1. cubic hafnium(IV) oxide: r2SCAN (remark: doubtful: it includes the strain energy of another functional's geometry) energy relative to the Pca21 phase 75.27 meV/atom